Q: What does PBE0-D3(BJ)/SMD//B3LYP-D4 with 12 explicit outer waters give for [Ru(H2O)6]³⁺ + NH3 ⇌ [Ru(NH3)(H2O)5]³⁺ + H2O in water (remark: the same calculation in ωB97M-V/SMD missed its lab check; the method's mean absolute error on like measurements is 2.2 log units)?
A: The log10 of the stability constant at 25 °C is 10.8.

Task: estimate the r2SCAN-D4/SMD//B3LYP-D4 with 12 explicit outer waters result for the aqueous equilibrium [Al(H2O)6]³⁺ + P2O7⁴⁻ ⇌ [Al(HP2O7)(OH)(H2O)3]⁻ + 2 H2O (ligand, in any protonation state: pyrophosphate) (remark: the same calculation in ωB97M-V/SMD missed its lab check; the method's mean absolute error on like measurements is 1.9 log units).
Answer: log10 of the stability constant at 25 °C 15.3

Task: estimate the DLPNO-CCSD(T)/CBS//B3LYP-D4 plus ωB97M-V/SMD solvation with no outer waters result for the displacement of one H2O from aqueous [Al(H2O)6]³⁺ by CO3²⁻ to form [Al(HCO3)(OH)(H2O)4]⁺ (ligand, in any protonation state: carbonate) (remark: the same calculation in ωB97M-V/SMD missed its lab check; the method's mean absolute error on like measurements is 9.5 log units).
Answer: log10 of the stability constant at 25 °C 30.6

Task: estimate the PBE0-D3(BJ)/SMD//B3LYP-D4 with no outer waters result for the aqueous ligand substitution [VF3(H2O)3] + F⁻ → [VF4(H2O)2]⁻ + H2O (remark: the same calculation in ωB97M-V/SMD missed its lab check; the method's mean absolute error on like measurements is 8.8 log units).
Answer: log10 of the stability constant at 25 °C 13.3